Calculated properties

RuIr3 (P63/mmc), (10-11) surface, 9.6 Å film
functional: optB88-vdW
density of states within about 0.2 eV of the Fermi level: 1.204 states/eV per atom

CrB-type YGe (Cmcm), (110) surface, 7.9 Å film
functional: HSE06
density of states within about 0.2 eV of the Fermi level: 0.689 states/eV per atom